First-principles data

PBEsol gives the (10-2) surface of Li4Co4RuSi [P2/m] (remark: perhaps lowered by a distortion) an E_surf of 1.22 J m-2.
r²SCAN gives Cr₆IrScTe₁₂(2-1-11) surface [P-31m, #162] an E_surf of 0.53 J m-2.
r²SCAN gives Au₃Cs₂(100) surface [Immm, #71] an E_surf of 0.20 J m-2.
r²SCAN gives the (011) surface of CuScZrS4 [Imma] an E_surf of 0.70 J m-2.